MgMn3Au2Te12 (space group P2/m)
functional: r2SCAN
crystal density: 6.67 g/cc
decomposition energy ΔE_d (compound minus competing phases): 24 meV atom⁻¹
cohesive energy per atom: 2.85 eV/atom
electronic DOS g(E_F): 0.23 per eV per atom

Na2Si2O3Se2 (space group P321)
functional: r2SCAN
crystal density: 2.65 g/cc
decomposition energy ΔE_d (compound minus competing phases): 39 meV atom⁻¹
cohesive energy per atom: 4.83 eV/atom

KAsF6 (space group R-3)
functional: r2SCAN
crystal density: 3.43 g/cc
cohesive energy per atom: 3.77 eV/atom

In3Zr9N10 (space group P-3m1)
functional: r2SCAN
crystal density: 7.04 g/cc
decomposition energy ΔE_d (compound minus competing phases): 37 meV atom⁻¹
cohesive energy per atom: 6.44 eV/atom
electronic DOS g(E_F): 0.19 per eV per atom

CoInTe2 (space group C2)
functional: r2SCAN+rVV10
crystal density: 5.93 g/cc
decomposition energy ΔE_d (compound minus competing phases): 128 meV atom⁻¹
cohesive energy per atom: 3.31 eV/atom

HgZn2BeTe4 (space group I-42m)
functional: r2SCAN
crystal density: 6.23 g/cc
decomposition energy ΔE_d (compound minus competing phases): 9 meV atom⁻¹
cohesive energy per atom: 2.48 eV/atom

PaPdIn5 (space group P4/mmm)
functional: r2SCAN
crystal density: 9.20 g/cc
decomposition energy ΔE_d (compound minus competing phases): -5 meV atom⁻¹
cohesive energy per atom: 3.58 eV/atom
electronic DOS g(E_F): 0.42 per eV per atom

NaMoAs2 (space group P-6m2)
functional: r2SCAN+rVV10
crystal density: 5.90 g/cc
cohesive energy per atom: 3.64 eV/atom
electronic DOS g(E_F): 0.768 per eV per atom

Th2HgTe (space group I4/mmm)
functional: r2SCAN+rVV10
crystal density: 11.79 g/cc
cohesive energy per atom: 4.62 eV/atom
electronic DOS g(E_F): 0.848 per eV per atom

KAg2PaTe4 (space group C2/m)
functional: r2SCAN
crystal density: 6.19 g/cc
cohesive energy per atom: 3.55 eV/atom

Sr2YSe3 (space group I4/mmm)
functional: r2SCAN+rVV10
crystal density: 5.02 g/cc
decomposition energy ΔE_d (compound minus competing phases): 56 meV atom⁻¹
cohesive energy per atom: 4.94 eV/atom
electronic DOS g(E_F): 0.29 per eV per atom

Ir2AsP3 (space group P2_1)
functional: r2SCAN+rVV10
crystal density: 9.72 g/cc
decomposition energy ΔE_d (compound minus competing phases): 47 meV atom⁻¹
cohesive energy per atom: 5.54 eV/atom

hexagonal perovskite BaNiO3
functional: r2SCAN+rVV10
crystal density: 6.24 g/cc
decomposition energy ΔE_d (compound minus competing phases): -112 meV atom⁻¹
cohesive energy per atom: 5.16 eV/atom

Sr8Ti7O20(O2)2 (space group P-1)
functional: r2SCAN+U
crystal density: 4.95 g/cc
decomposition energy ΔE_d (compound minus competing phases): 18 meV atom⁻¹

Ba2Sr4AlSiO9F (space group I-4)
functional: r2SCAN
crystal density: 5.24 g/cc
decomposition energy ΔE_d (compound minus competing phases): -1 meV atom⁻¹
cohesive energy per atom: 5.85 eV/atom

AcPdTl (space group P-62m)
functional: r2SCAN
crystal density: 11.21 g/cc
decomposition energy ΔE_d (compound minus competing phases): -30 meV atom⁻¹
cohesive energy per atom: 3.95 eV/atom
electronic DOS g(E_F): 0.79 per eV per atom